Calculated properties

At the PBEsol + Landauer transport level, Mn at the (10-12)[1-210] symmetric tilt grain boundary in hcp Ru (substituting for Ru, 5.84 solute atoms per nm²) (remark: the same calculation in r2SCAN missed its lab check on pure metals' clean boundaries; the functionals differ widely on the added resistance; what a magnetic solute adds depends strongly on the functional; the functionals differ on the solute's moment; may not be converged; its magnetic state is unsure) shows a spin-up specific resistance of 1.01 fΩ m² and a spin-resolved specific resistance (spin down) of 1.01 fΩ m².

At the DD-PBE0 level, a-InGaZnO (In:Ga:Zn = 4:1:1) with one O atom replaced by N (remark: a learned potential made the glass; not checked against measurements, and a related check on crystals missed; only 7 of 14 sites gave a value; the sites that gave a value needn't be typical) shows a standard deviation over sites of the reaction energy for filling the O vacancy from ½N2 (charge 0 when empty, -1 when filled, Fermi level at the CBM) of 0.45 eV.